| formula | symmetry | system | functional | remark | result |
|---|---|---|---|---|---|
| O2Sn | P42/mnm | rutile-type structure, in tension along [100], other stresses relaxed | r²SCAN | - | transverse strain perpendicular to the loading direction and to [010] at 15% tensile strain -2.2 %; transverse strain perpendicular to the loading direction and to [010] at 17.5% tensile strain -2.5 %; transverse strain perpendicular to the loading direction and to [010] at 20% tensile strain -2.9 %; transverse strain perpendicular to the loading direction and to [010] at 22.5% tensile strain -3.2 % |
| CdSe | P63mc | wurtzite structure, in tension along [2-1-10], other stresses relaxed | r²SCAN | - | transverse strain along [0001] at 15% tensile strain -4.5 %; transverse strain along [0001] at 17.5% tensile strain -5.5 %; transverse strain along [0001] at 20% tensile strain -6.6 %; transverse strain along [0001] at 21.4% tensile strain -7.1 %; transverse strain along [0001] at 22% tensile strain -7.4 %; transverse strain along [0001] at 22.5% tensile strain -7.5 % |
| Ru | P63/mmc | ordered alloy with As on 1 of 16 Ru sites, neutral Ru15As cell of symmetry P-6m2, in tension along [0001], other stresses relaxed | r²SCAN | run without spin, though a magnetic state lies lower at the highest stress | transverse strain along [2-1-10] at 1% tensile strain -0.3 %; transverse strain along [2-1-10] at 2.5% tensile strain -0.6 %; transverse strain along [2-1-10] at 5% tensile strain -1.1 %; transverse strain along [2-1-10] at 7.5% tensile strain -1.6 %; transverse strain along [2-1-10] at 8.8% tensile strain -1.8 %; transverse strain along [2-1-10] at 10% tensile strain -2.0 % |
| AlNTi2 | P63/mmc | MAX-phase structure, in tension along [0001], other stresses relaxed | r²SCAN | - | transverse strain perpendicular to the loading direction and to [2-1-10] at 1% tensile strain -0.2 %; transverse strain perpendicular to the loading direction and to [2-1-10] at 2.5% tensile strain -0.5 %; transverse strain perpendicular to the loading direction and to [2-1-10] at 5% tensile strain -0.9 %; transverse strain perpendicular to the loading direction and to [2-1-10] at 7.5% tensile strain -1.2 %; transverse strain perpendicular to the loading direction and to [2-1-10] at 10% tensile strain -1.5 %; transverse strain perpendicular to the loading direction and to [2-1-10] at 12.5% tensile strain -1.7 % |
| CdS | P63mc | wurtzite structure, in tension along [2-1-10], other stresses relaxed | r²SCAN | - | transverse strain perpendicular to the loading direction and to [0001] at 20% tensile strain -13.6 %; transverse strain perpendicular to the loading direction and to [0001] at 20.6% tensile strain -14.3 %; transverse strain perpendicular to the loading direction and to [0001] at 21.2% tensile strain -15.6 % |
| Si2Ti | P6222 | C40 structure, in tension along [10-10], other stresses relaxed | r²SCAN | - | transverse strain along [-12-10] at 1% tensile strain -0.1 %; transverse strain along [-12-10] at 2.5% tensile strain -0.3 %; transverse strain along [-12-10] at 5% tensile strain -0.6 %; transverse strain along [-12-10] at 7.5% tensile strain -1.0 %; transverse strain along [-12-10] at 10% tensile strain -1.3 %; transverse strain along [-12-10] at 12.5% tensile strain -1.6 % |
| Mo5Si3 | I4/mcm | W5Si3-type structure, in tension along [110], other stresses relaxed | r²SCAN | past the first instability in r2SCAN | transverse strain perpendicular to the loading direction and to [001] at 12.5% tensile strain -3.3 %; transverse strain perpendicular to the loading direction and to [001] at 15% tensile strain -3.9 %; transverse strain perpendicular to the loading direction and to [001] at 17.5% tensile strain -4.4 %; transverse strain perpendicular to the loading direction and to [001] at 20% tensile strain -4.9 %; transverse strain perpendicular to the loading direction and to [001] at 22.5% tensile strain -5.4 % |
| Al3Nb | I4/mmm | D022 structure, under a constant hydrostatic pressure of 8 GPa, in tension along [001], other stresses relaxed, stress and strain counted from the hydrostatic state | r²SCAN | past the first instability in r2SCAN | transverse strain perpendicular to the loading direction and to [100] at 20% tensile strain -1.8 %; transverse strain perpendicular to the loading direction and to [100] at 22.5% tensile strain -2.0 %; transverse strain perpendicular to the loading direction and to [100] at 25% tensile strain -2.1 %; transverse strain perpendicular to the loading direction and to [100] at 27.5% tensile strain -2.3 %; transverse strain perpendicular to the loading direction and to [100] at 30% tensile strain -2.4 %; transverse strain perpendicular to the loading direction and to [100] at 32.5% tensile strain -2.5 % |
| WC | P-6m2 | WC-type structure, under a constant hydrostatic tension of 2 GPa, in tension along [0001], other stresses relaxed, stress and strain counted from the hydrostatic state | r²SCAN | past the first instability in r2SCAN | transverse strain perpendicular to the loading direction and to [2-1-10] at 12.5% tensile strain -1.8 %; transverse strain perpendicular to the loading direction and to [2-1-10] at 15% tensile strain -2.0 %; transverse strain perpendicular to the loading direction and to [2-1-10] at 17.5% tensile strain -2.3 %; transverse strain perpendicular to the loading direction and to [2-1-10] at 20% tensile strain -2.6 %; transverse strain perpendicular to the loading direction and to [2-1-10] at 22.5% tensile strain -3.0 %; transverse strain perpendicular to the loading direction and to [2-1-10] at 25% tensile strain -3.4 % |
| GaSb | F-43m | in tension along [100], other stresses relaxed | r²SCAN | - | transverse strain along [010] at 30% tensile strain -5.8 %; transverse strain along [010] at 32.5% tensile strain -7.0 % |
| OZn | P63mc | wurtzite structure, in compression along [10-10], other stresses relaxed | r²SCAN | - | strain perpendicular to both the compression axis and [-12-10] at 0.8% axial shortening 0.2 %; strain perpendicular to both the compression axis and [-12-10] at 2% axial shortening 0.5 %; strain perpendicular to both the compression axis and [-12-10] at 4% axial shortening 1.0 %; strain perpendicular to both the compression axis and [-12-10] at 6% axial shortening 1.3 %; strain perpendicular to both the compression axis and [-12-10] at 8% axial shortening 1.4 %; strain perpendicular to both the compression axis and [-12-10] at 10% axial shortening 1.5 % |